{"formula": "Rh(acac)3* → Rh(CH₃C(O)CHC(CH₂)O)(acac)2* + H* step on rhodium (211) bearing 1.1 adsorbed acetylacetonate per nm²", "case": "1.78 nm² cell, acac: acetylacetonate", "xc": "rev-vdW-DF2", "remark": "this method missed its lab check on clean surfaces' barriers; the barrier may be too high, as the path starts above the reactants' lowest state", "activation energy (E_a) relative to the adsorbed reactant state [eV]": 0.73, "coverage-induced shift of the transition-state energy from its clean-surface value, both relative to the gas phase [eV]": 0.46}
{"formula": "the reaction CH3CH(CH3)OH* → CH3C(CH3)OH* + H* on Mo(110) precovered with 2.3 acac per nm²", "case": "1.75 nm² cell, acac: acetylacetonate", "xc": "RPBE//rev-vdW-DF2", "remark": "the layer has a lower arrangement that the search missed; the barrier may be too high, as the path starts above the reactants' lowest state; the reactant is unbound in this method, so this means little", "activation energy (E_a) relative to the adsorbed reactant state [eV]": 1.36}